Calculated properties

- the gas-phase protolysis Nb(CH3)3Cl2 + N2H4 → Nb(NH2NH)(CH3)3Cl + HCl: PW6B95-D3(BJ)//ωB97X-D3(BJ) (remark: the same calculation in ωB97M-V missed its lab check on transition metals' reaction enthalpies) reaction enthalpy at 298 K 9.5 kJ/mol
- gas-phase ligand exchange between RuCl4 and AlI3 to form RuCl3I and AlClI2: CCSD(T)//ωB97X-D3(BJ) (remark: not checked against measurements; a ground state's spin is unsure) reaction enthalpy at 298 K -57.1 kJ/mol
- oxidative addition reaction Ni(CO)3 + H2S → NiH(SH)(CO)3 in the gas phase: PBE0-D3(BJ)//ωB97X-D3(BJ) (remark: the same calculation in ωB97M-V missed its lab check on transition metals' reaction enthalpies; a species has a lower, rearranged form) reaction enthalpy at 298 K 43.8 kJ/mol
- homogeneous gas reaction Sn(CH3)4 + OH → Sn(CH2)(CH3)3 + H2O (abstraction route): PW6B95-D3(BJ)//ωB97X-D3(BJ) reaction enthalpy at 298 K -59.1 kJ/mol
- the gas-phase ligand exchange RhCl3 + SiH2Cl2 → RhHCl2 + SiHCl3: ωB97M-V//ωB97X-D3(BJ) (remark: not checked against measurements; a ground state's spin is unsure) reaction enthalpy at 298 K -118.0 kJ/mol, Gibbs energy of reaction at 100 °C and 1 bar -122.5 kJ/mol, Gibbs energy of reaction at 200 °C and 1 bar -123.9 kJ/mol, Gibbs energy of reaction at 300 °C and 1 bar -125.4 kJ/mol, Gibbs energy of reaction at 400 °C and 1 bar -127.0 kJ/mol
- gas-phase reaction of nickel acetylacetonate, Ni(acac)2, with NH2 to form Ni(CH3C(O)CHC(CH2)O)(acac) and NH3, acac: acetylacetonate: PBE0-D3(BJ)//ωB97X-D3(BJ) (remark: the same calculation in ωB97M-V missed its lab check on transition metals' reaction enthalpies; a ground state's spin is unsure) reaction enthalpy at 298 K -56.7 kJ/mol
- gas-phase oxidative addition TaHCp2 + HCl → TaH2Cp2Cl: PW6B95-D3(BJ)//ωB97X-D3(BJ) (remark: the same calculation in ωB97M-V missed its lab check on transition metals' reaction enthalpies; strong spin-orbit coupling is left out; the path may end in a higher isomer of the product) reaction enthalpy at 298 K -200.4 kJ/mol
- ligand-exchange reaction SiH(CH3)2(N(CH3)2) + Al(CH3)3 → Si(CH3)3(N(CH3)2) + AlH(CH3)2 in the gas phase: PW6B95-D3(BJ)//ωB97X-D3(BJ) (remark: not checked against measurements) reaction enthalpy at 298 K -1.7 kJ/mol
- the gas-phase protolysis TiF4 + CH3SH → Ti(CH3S)F3 + HF: PW6B95-D3(BJ)//ωB97X-D3(BJ) (remark: the same calculation in ωB97M-V missed its lab check on transition metals' reaction enthalpies) reaction enthalpy at 298 K 74.8 kJ/mol
- gas-phase reaction MoCp2 + SiF(OH)(OSiH3)2 → MoH(OSiF(OSiH3)2)Cp2, second reactant: a molecular model of a silanol beside a fluoride; surface modeled: silica: ωB97M-V//ωB97X-D3(BJ) (remark: not checked against measurements) reaction enthalpy at 298 K -125.1 kJ/mol, Gibbs energy of reaction at 100 °C and 1 bar -38.0 kJ/mol, Gibbs energy of reaction at 200 °C and 1 bar -15.0 kJ/mol, Gibbs energy of reaction at 300 °C and 1 bar 7.8 kJ/mol, Gibbs energy of reaction at 400 °C and 1 bar 30.4 kJ/mol
- silylation channel of the gas-phase NiCl2 + SiH2Cl2 reaction leading to Ni(SiHCl2)Cl + HCl: PW6B95-D3(BJ)//ωB97X-D3(BJ) (remark: not checked against measurements; an atom bridges the metal and another atom in the product) reaction enthalpy at 298 K 91.4 kJ/mol
- the gas-phase ligand exchange HfH3I + SiH4 → HfH4 + SiH3I: PW6B95-D3(BJ)//ωB97X-D3(BJ) (remark: not checked against measurements) reaction enthalpy at 298 K 129.7 kJ/mol
- protonolysis reaction MoBr4 + (CH3)2NNH2 → Mo(CH3N(CH3)NH)Br3 + HBr in the gas phase: PW6B95-D3(BJ)//ωB97X-D3(BJ) (remark: the same calculation in ωB97M-V missed its lab check on transition metals' reaction enthalpies) reaction enthalpy at 298 K -12.0 kJ/mol
- gas-phase ligand exchange between MoH3Cl2 and AlH3 to form MoH4Cl and AlH2Cl: PW6B95-D3(BJ)//ωB97X-D3(BJ) (remark: not checked against measurements) reaction enthalpy at 298 K -5.5 kJ/mol
- gas-phase formation of WOCl4 and HF from WOCl3F and HCl by protonolysis: CCSD(T)//ωB97X-D3(BJ) (remark: the same calculation in ωB97M-V missed its lab check on transition metals' reaction enthalpies) reaction enthalpy at 298 K 17.7 kJ/mol
- formation of Rh(N(CH3)2)Cl2 and SiH3Cl from RhCl3 and SiH3N(CH3)2 by gas-phase ligand exchange: PW6B95-D3(BJ)//ωB97X-D3(BJ) (remark: not checked against measurements; a ground state's spin is unsure) reaction enthalpy at 298 K -87.0 kJ/mol
- gas-phase ligand exchange between MoHF5 and BH3 to form MoH2F4 and BH2F: r2SCAN-D4//ωB97X-D3(BJ) (remark: not checked against measurements; a species has a lower, rearranged form) reaction enthalpy at 298 K -74.5 kJ/mol
- the gas-phase abstraction Ru(CH2CHCH2)2(cod) + OH → Ru(cyclo[CH2CH2CHCHCH2CHCHCH])(CH2CHCH2)2 + H2O, cod: 1,5-cyclooctadiene: PBE0-D3(BJ)//ωB97X-D3(BJ) (remark: the same calculation in ωB97M-V missed its lab check on transition metals' reaction enthalpies) reaction enthalpy at 298 K -87.4 kJ/mol
- gas-phase abstraction Mo((CH3)3CN)2Cl2 + H → Mo(CH3C(CH2)(CH3)N)((CH3)3CN)Cl2 + H2: PW6B95-D3(BJ)//ωB97X-D3(BJ) (remark: the same calculation in ωB97M-V missed its lab check on transition metals' reaction enthalpies; a species has a lower, rearranged form) reaction enthalpy at 298 K -5.7 kJ/mol
- oxidative addition reaction MoI4 + CH4 → MoH(CH3)I4 in the gas phase: PW6B95-D3(BJ)//ωB97X-D3(BJ) (remark: the same calculation in ωB97M-V missed its lab check on transition metals' reaction enthalpies) reaction enthalpy at 298 K 195.6 kJ/mol
- gas-phase ligand exchange between InH2F and SiH4 to form InH3 and SiH3F: CCSD(T)//ωB97X-D3(BJ) (remark: not checked against measurements) reaction enthalpy at 298 K -47.4 kJ/mol
- gas-phase ligand exchange TiHCpCl2 + AlH3 → TiH2CpCl + AlH2Cl: ωB97M-V//ωB97X-D3(BJ) (remark: not checked against measurements) reaction enthalpy at 298 K 22.9 kJ/mol, Gibbs energy of reaction at 100 °C and 1 bar 15.1 kJ/mol, Gibbs energy of reaction at 200 °C and 1 bar 12.9 kJ/mol, Gibbs energy of reaction at 300 °C and 1 bar 10.6 kJ/mol, Gibbs energy of reaction at 400 °C and 1 bar 8.3 kJ/mol
- gas-phase formation of Pt(NH2)4F2 and HF from Pt(NH2)3F3 and NH3 by protonolysis: ωB97M-V//ωB97X-D3(BJ) (remark: this method missed its lab check on transition metals' reaction enthalpies; spin-contaminated) reaction enthalpy at 298 K 3.7 kJ/mol, Gibbs energy of reaction at 100 °C and 1 bar 3.7 kJ/mol, Gibbs energy of reaction at 200 °C and 1 bar 3.3 kJ/mol, Gibbs energy of reaction at 300 °C and 1 bar 2.8 kJ/mol, Gibbs energy of reaction at 400 °C and 1 bar 2.1 kJ/mol
- gas-phase protolysis Ti(N(CH3)2)3Cp + N2H4 → Ti(N(CH3)2)3(NH2NH) + CpH: PBE0-D3(BJ)//ωB97X-D3(BJ) (remark: the same calculation in ωB97M-V missed its lab check on transition metals' reaction enthalpies) reaction enthalpy at 298 K 42.4 kJ/mol
- gas-phase ligand exchange Sc(acac)3 + BH3 → ScH(acac)2 + BH2OC(CH3)(CHC(CH3)(O)), acac: acetylacetonate: r2SCAN-D4//ωB97X-D3(BJ) (remark: not checked against measurements) reaction enthalpy at 298 K 73.6 kJ/mol
- the gas-phase abstraction Rh(Me-amd)(CO)2 + F → Rh(CH3NC(CH2)NCH3)(CO)2 + HF, Me-amd: N,N'-dimethylacetamidinate: PW6B95-D3(BJ)//ωB97X-D3(BJ) (remark: the same calculation in ωB97M-V missed its lab check on transition metals' reaction enthalpies) reaction enthalpy at 298 K -162.0 kJ/mol
- gas-phase ligand exchange between InH2F and AlH3 to form InH3 and AlH2F: PW6B95-D3(BJ)//ωB97X-D3(BJ) (remark: not checked against measurements) reaction enthalpy at 298 K -108.8 kJ/mol
- the gas-phase protolysis BCl3 + (CH3)3CNH2 → BCl2NHC(CH3)3 + HCl: PBE0-D3(BJ)//ωB97X-D3(BJ) reaction enthalpy at 298 K -54.9 kJ/mol
- gas-phase formation of Sc(CH3S)Br2 and HBr from ScBr3 and CH3SH by protonolysis: PW6B95-D3(BJ)//ωB97X-D3(BJ) (remark: the same calculation in ωB97M-V missed its lab check on transition metals' reaction enthalpies) reaction enthalpy at 298 K 72.5 kJ/mol
- gas-phase protolysis MoH2Cp2 + H2O2 → MoH(OOH)Cp2 + H2: r2SCAN-D4//ωB97X-D3(BJ) (remark: the same calculation in ωB97M-V missed its lab check on transition metals' reaction enthalpies) reaction enthalpy at 298 K -26.2 kJ/mol
- gas-phase ligand exchange Ni(tmeda)Cl2 + SiH2I2 → Ni(tmeda)ClI + SiH2ClI, tmeda: tetramethylethylenediamine: PBE0-D3(BJ)//ωB97X-D3(BJ) (remark: not checked against measurements) reaction enthalpy at 298 K -28.8 kJ/mol
- gas-phase ligand exchange between Rh(C2H5)2Cl and Zn(C2H5)2 to form Rh(C2H5)3 and Zn(C2H5)Cl: PW6B95-D3(BJ)//ωB97X-D3(BJ) (remark: not checked against measurements) reaction enthalpy at 298 K -53.4 kJ/mol